Calculated properties

When the [HfF₅(OH)]²⁻ dianion in the aqueous phase (singlet octahedral complex) is calculated with B3LYP-D4/C-PCM with no outer waters, the smallest bond length between Hf and F is 2.034 angstrom, the longest Hf–F bond length is 2.055 angstrom and the r(Hf-OH) is 2.071 angstrom.